Calculated properties

Calculations on Al3GaCu2 (#115) with r2SCAN meta-GGA yield a root-mean-square band velocity at EF of 12.06 10⁵ m/s, an ωp (E ∥ a) of 8.16 eV, a plasma energy along the b direction of 8.16 eV and an ωp,c of 7.65 eV.
With r2SCAN meta-GGA, we obtain for Cu2BN (R3m) a root-mean-square band velocity at EF of 8.97 10⁵ m/s, an ωp (E ∥ a) of 6.62 eV, a plasma energy along the b direction of 6.62 eV and an ωp,c of 1.57 eV.
Calculations on PtSi2 (#58) with r2SCAN meta-GGA yield a root-mean-square band velocity at EF of 5.35 10⁵ m/s, an ωp (E ∥ a) of 3.45 eV, a plasma energy along the b direction of 4.91 eV and an ωp,c of 3.32 eV.
With r2SCAN meta-GGA, we obtain for AgTe2 (P-3m1) a root-mean-square band velocity at EF of 10.10 10⁵ m/s.
Calculations on TaHf3C4 (#166) with r2SCAN meta-GGA yield a root-mean-square band velocity at EF of 7.48 10⁵ m/s, an ωp (E ∥ a) of 5.04 eV, a plasma energy along the b direction of 5.04 eV and an ωp,c of 4.60 eV.
Calculations on Hf3CdN4 (#221) with r2SCAN meta-GGA yield a root-mean-square band velocity at EF of 10.89 10⁵ m/s, an ωp (E ∥ a) of 6.37 eV, a plasma energy along the b direction of 6.37 eV and an ωp,c of 6.37 eV.
Calculations on Mo2S (P4/nmm) with r2SCAN meta-GGA yield a root-mean-square band velocity at EF of 4.89 10⁵ m/s.
Calculations on SnAu2Sb (#31) with r2SCAN meta-GGA yield a root-mean-square band velocity at EF of 6.91 10⁵ m/s, an ωp (E ∥ a) of 4.94 eV, a plasma energy along the b direction of 3.35 eV and an ωp,c of 3.73 eV.
With r2SCAN meta-GGA, we obtain for SnCdCu4 (#216) a root-mean-square band velocity at EF of 9.09 10⁵ m/s, an ωp (E ∥ a) of 5.47 eV, a plasma energy along the b direction of 5.47 eV and an ωp,c of 5.47 eV.
Calculations on Ta4GeSi7 (P3212) with r2SCAN meta-GGA yield a root-mean-square band velocity at EF of 4.14 10⁵ m/s, an ωp (E ∥ a) of 2.84 eV, a plasma energy along the b direction of 2.84 eV and an ωp,c of 3.62 eV.
With r2SCAN meta-GGA, we obtain for MgReC2 (P63/mmc) a root-mean-square band velocity at EF of 3.61 10⁵ m/s, an ωp (E ∥ a) of 4.27 eV, a plasma energy along the b direction of 4.27 eV and an ωp,c of 3.63 eV.
Calculations on Sc2AsS (P4/mmm) with r2SCAN meta-GGA yield a root-mean-square band velocity at EF of 6.80 10⁵ m/s, an ωp (E ∥ a) of 4.64 eV, a plasma energy along the b direction of 4.64 eV and an ωp,c of 4.90 eV.